Hg4MnS5 (R3m) | r²SCAN+rVV10 | density 6.85 g/cm³ | energy above competing phases 46 meV/atom | cohesive energy 2.55 eV/atom
O7Sr3Zr2 (I4/mmm) | r²SCAN | density 5.16 g/cm³ | energy above competing phases 37 meV/atom | cohesive energy 6.49 eV/atom
GeLaTi (P4/nmm) | r²SCAN+rVV10 | density 6.11 g/cm³ | energy above competing phases 14 meV/atom | cohesive energy 5.13 eV/atom | states at Fermi level 0.85 per eV per atom
AgCl3Cs (I4/mmm) | r²SCAN | density 4.14 g/cm³ | energy above competing phases -37 meV/atom | cohesive energy 2.83 eV/atom | states at Fermi level 0.17 per eV per atom